Computed values

Crystal	Space group	Case	Method	Remark	Result
the gas-phase ion-pair formation e⁻ + Rh(O2CH)2 → Rh(O2CH)⁺ + O2CH⁻ + e⁻	-	-	B2GP-PLYP-D3(BJ)//ωB97X-D3(BJ)	not checked against measurements	0 K thermochemical threshold energy 8.84 eV
HfO2/SiO2/Si(110)	-	O atom (bonded to 1 Si at 1.59 Å and 2 Hf at 2.13 to 2.47 Å; 1.0 Å into the amorphous SiO2 from the SiO2/HfO2 interface nearest the channel's upper face) in a stack	HSE06 ΔSCF	atoms' shifts narrowly missed their lab check; one small model of the interface	O 1s core-level shift relative to the mean binding energy inside the amorphous SiO2 on the channel's top face -0.84 eV
gas-phase reaction Sr(hfac)2 → Sr(hfac) + hfac	-	hfac: hexafluoroacetylacetonato	a collision-limit estimate on PBE0-D3(BJ)	not checked against measurements	maximum possible log10 k∞ at 200 °C, k∞ in s⁻¹ -35.2; maximum possible log10 k∞ at 300 °C, k∞ in s⁻¹ -25.4; maximum possible log10 k∞ at 400 °C, k∞ in s⁻¹ -18.5
a-InGaO (In:Ga = 3:1)	-	In atom (bonded to 5 O; to 7 O without the defect; 3.68 Å from the defect) at interstitial H (charge -1; as H on metal; nearest metals Ga at 1.5 Å, In at 2.3 Å, In at 2.5 Å, In at 3.3 Å and Ga at 3.4 Å)	r²SCAN	not checked against measurements; a learned potential made the glass; usually not the lowest form at this charge; includes a lasting rearrangement of the glass; without the cell's charged background, about 0.2 eV higher per unit of positive charge; with the core hole its sign may differ	initial-state In 1s core-level binding energy shift relative to the In average in the defect-free film -0.16 eV; initial-state In 1s core-level binding energy shift relative to the same atom in the defect-free structure 0.08 eV
single W adatom on a defect-free, free-standing h-BN monolayer	-	-	r2SCAN+rVV10	not checked against measurements; assumes that the spin changes freely	cross-layer diffusion barrier starting at the landing site 4.38 eV
alpha-quartz SiO2	P3221	Hf on Si's site next to interstitial O, charge 0, C1 symmetry	HSE06 at r2SCAN's lattice	-	length of the defect's O-O bond 1.483 Å
HfZrO4 (HZO)	Pc, no. 7	lanthanum dopant on a zirconium site (La_Zr), polar orthorhombic phase, Hf and Zr in alternate (001) planes, charge 0, spin 1/2, about C1 symmetry, nucleus: La with 8 O at 2.30 to 2.94 Å, part of the defect, 2.32 Å from the atom with the most spin	r2SCAN on HSE06 geometries	a lower, rearranged state exists; the isotropic part lacks core polarization	¹³⁹La isotropic hyperfine coupling constant 130 MHz; axial component T of the ¹³⁹La A-tensor (A∥ = a_iso + 2T) 51.6 MHz
Ga on W's site in free-standing monolayer 2H-WSe2	-	-	r2SCAN+rVV10	a lower bound, as the guest's own compounds aren't counted; not checked against measurements	W-rich formation energy for charge state q = 0, with gallium supplied from solid Ga 3.60 eV; Se-rich formation energy for charge state q = 0, with gallium supplied from solid Ga 1.98 eV